Simulation summary

We ran HSEsol on TiMo3N4 (#187) and found that its calculated E_gap is 0.0 eV.